First-principles data

Formula	Symmetry	Case	Method	Calculated energy gap [eV]
rhombohedral LaLuAu2O6	R32	lattice parameters set to LaLuCu2O6 values	BEEF-vdW	0.00
tetragonal ErAgTe2	P-42_1m	under 2 GPa pressure	PBEsol	0.00